First-principles data

TaMoB (P4/mbm), (211)-oriented surface by DFT (r2SCAN) → work function 4.44 eV
GdMg (P4/mmm) by DFT (r2SCAN) → bulk modulus 41 GPa
Pd₃S₄ (Fd3̄m), (100)-oriented surface by RPBE → surface energy 0.41 J/m2
α-GaN, Mg interstitial by DFT (r2SCAN) → binding energy of one added Mg atom -6.23 eV, voltage for one added Mg atom -3.12 V, volume that one added Mg atom takes up 21.2 Å³, change of the cell's net moment with one Mg atom added 0.00 μB
YZrSb (I4/mmm) by DFT (r2SCAN) → formation energy -0.94 eV/atom
Cs₃ScV₂O₈ (P3̄m1), (011̄1)-oriented surface by r²SCAN+rVV10 (remark: a learned potential puts a cut that couldn't be used 0.10 J/m² lower) → semilocal electron affinity 1.73 eV, semilocal ionisation energy 5.27 eV
Ta₂V₂C₃ (R3̄m) by DFT (r2SCAN) → surface energy of the lowest termination of the easiest face 1.99 J/m², work function of the lowest termination of the easiest face 3.91 eV
TiFeSb (F4̄3m), (210)-oriented surface by DFT (r2SCAN) → surface energy 1.64 J/m2
AlHf4N3 (P63/mmc) by DFT (r2SCAN) → shear modulus 135 GPa, Young's modulus 333 GPa
Ca3RhSn3 (C2/m) by DFT (r2SCAN) → volume 26.8 Å³/atom
Ca₃MgSe₄ (P4/mmm) by r²SCAN+rVV10 → bulk modulus 56 GPa
SrLaPd (Cmcm) by r²SCAN+rVV10 → volume 34.5 Å³/atom
Cs10BiAsS8Cl4 (Imm2) by HSEsol → volume 39.8 Å³/atom
PrPa₂O₆ (P3̄m1) by DFT (r2SCAN) → density 9.27 g/cm³, energy above competing phases 3 meV/atom, states at Fermi level 0.31 per eV per atom
LiGeSbTe3 (Cm) by hybrid DFT (HSE06) → calculated least direct gap 0.39 eV, calculated band gap with spin-orbit coupling 0.11 eV
MgO (Fm-3m) by DD-r²SCANH → calculated band gap 8.63 eV [experimental value: band gap 8.0 eV (rock-salt, approximate value)]
Lu(SH)S (Cmc2₁) by vdW-DF3-opt2 → magnetic moment 0.00 μB/atom
Hg₂CdTe₂Se (Cmc2₁), Al interstitial by a hydrogen-like model (on r²SCAN+rVV10's band mass) (remark: a hydrogen-like estimate) → defect's donor level, below the conduction-band bottom 0.00 eV, defect's deepest level, from the nearer band edge 0.03 eV
LiRh4Al3 (Im-3m) by DFT (r2SCAN) → volume 12.9 Å³/atom
CuPt-ordered Ga₀.₅Al₀.₅As by r²SCAN+rVV10 → magnetic moment 0.00 μB/atom
Rb₂GeTe₅ (I4/mcm) by r²SCAN+rVV10 → density 5.11 g/cm³, energy above competing phases 0 meV/atom, cohesive energy 2.85 eV/atom
Ba₂TiO₄ (I4/mmm) by r²SCAN+rVV10 → density 6.06 g/cm³, energy above competing phases -10 meV/atom, cohesive energy 6.30 eV/atom [experimental value: Ba2TiO4 (P21/c): density 5.3 g/cm³ (pycnometric)]
Sr4Cu2O7 (C2/m), (001) surface by DFT (r2SCAN) → surface energy 0.72 J/m2
ZnGa10O16 (R3m) by DFT (r2SCAN) → bulk modulus 190 GPa
BaBiO(BO₃) (Pna2₁) by hybrid DFT (HSE06) → calculated band gap 5.09 eV
LiCuIn₂Te₄ (I4̄) by DFT (r2SCAN) → electronic permittivity by r2SCAN 8.72
Ga₂SnBr₆ (R3) by hybrid DFT (HSE06) → calculated least direct gap 3.18 eV
Bi2MnTe4 (R-3m) by rev-vdW-DF2 → magnetic moment 0.00 μB/atom
Ca3Zr2O7 (I4/mmm) by DFT (r2SCAN) → magnetic moment 0.00 μB/atom
CrHf7O16 (P1) by r²SCAN0 (remark: the magnetic order is undecided) → largest atomic moment 1.69 μB, magnetisation 0.09 T, lead of parallel spins over the best other order 0.0 meV per magnetic atom
Fe₃Al₂Ge₄ (Cmcm) by DFT (r2SCAN) → volume 13.9 Å³/atom
Tl₂CO₃ (C2/m) by r²SCAN+rVV10 → shear modulus 10 GPa, Young's modulus 26 GPa